First-principles data

With HSEsol, we obtain for Cd substituting for Al (site 4 of 4) in Al4Se3S (P3m1) (1 in 16) a calculated largest eigenvalue gap in the neighborhood of the Fermi level of 1.097 eV, a calculated occupied-unoccupied gap of 0.085 eV, a total spin magnetic moment of the cell of 0.999 μB and a maximum spin magnetic moment on a single atom of 0.094 μB.